Computed values

## Be2CdZnSe4 (beryllium cadmium zinc selenide) (space group #156)
DFT (r2SCAN) results
formation energy: -0.78 eV atom⁻¹

## Al3InP3Sb (space group #25)
PET-OMat-S (machine-learned potential) results
formation energy: -0.39 eV atom⁻¹